* CuCd(SeO₃)₂ (space group P2₁/c): r2SCAN shifted to the HSE06 gap onset of direct absorption at 1 per μm 4.09 eV, calculated onset above band gap 0.08 eV, onset of direct absorption at 10 per μm 4.36 eV, direct absorption at 589 nm 0.00 per μm, efficiency of an ideal solar cell 0.5 μm thick by direct absorption 0.0 %
* LaYAl₄ (space group F-43m): r²SCAN electrons per atom (filled shells, La 5d) 2.5, band centre from the Fermi level (filled shells, La 5d) -2.06 eV, electrons per atom (filled shells, La 4f) 0.1, band centre from the Fermi level (filled shells, La 4f) -1.42 eV, electrons per atom (filled shells, Y 4d) 2.1, band centre from the Fermi level (filled shells, Y 4d) -1.85 eV